Calculated properties

PBE run on ordered HfSe1.5S0.5, two-dimensional crystal finished: enthalpy of formation = -1.41 eV atom⁻¹
PBEsol run on Ru, (0001)-oriented film, ca. 13 Å thick finished: N(E) within ~0.2 eV of EF = 0.974 states/eV per atom
PBEsol run on RhIrO4 [Pmn21] finished: enthalpy of formation = -0.93 eV atom⁻¹
PBE run on Hf3C2N [C2/m], tantalum-for-hafnium substitution (site 1 of 2), 1/15 substitution finished: N(E) within ~0.4 eV of EF = 0.202 states/eV per atom
PW91 run on Li2HfN2(10-11) surface [P-3m1], d_slab = 10.0 Å finished: conduction band minimum below the vacuum level = 2.01 eV
PW91 run on Hf4S4TeSe3, two-dimensional crystal finished: conduction band minimum below the vacuum level = 4.99 eV
r²SCAN+rVV10 run on ordered Hf0.5Ti0.5N(010) surface [Pmmn], d_slab = 6.6 Å finished: N(E) within ~0.2 eV of EF = 0.360 states/eV per atom
r2SCAN run on Mg2Bi3SbO12 [Cmm2] finished: average electron effective mass = 0.21 m_0
PBE run on GaAl3N3P [P3m1], neutral antisite phosphorus on the aluminum sublattice (next to 1 N), supercell size: 32 atoms, reference: pure elements (remark: doubtful: a reported test of magnetic order or of stability may not show what is said of it) finished: formation energy = 0.58 eV
PBE0 run on ZnSiN2 [R-3m] finished: calculated bandgap = 4.25 eV
PBEsol run on orthorhombic tridymite (SiO2) [C2221], neutral Si vacancy, 36-atom cell, Si-rich (remark: doubtful) finished: formation energy = 14.81 eV
PBE+D3(BJ) run on In2AlAs3 [Imm2], (100) surface, 4.2 Å film finished: conduction band minimum below the vacuum level = 3.58 eV
PET-MAD-S 1.6 (machine-learned potential) run on TiW4 [Fmmm] finished: GH = 93.78 GPa, Young's modulus (Voigt–Reuss–Hill average) = 243.7 GPa
PBE run on Sc4InN5 [C2/m], neutral Sc vacancy (site 2 of 2), 30-atom cell finished: calculated maximum gap around the Fermi energy = 1.100 eV, calculated E_gap (HOMO-LUMO) = 0.000 eV
PBEsol run on MnVO4 [Cmmm] finished: enthalpy of formation = -2.11 eV atom⁻¹
r2SCAN run on chalcopyrite MgSiAs2, neutral antisite magnesium on the silicon sublattice, supercell size: 32 atoms, reference: pure elements finished: formation energy = 1.26 eV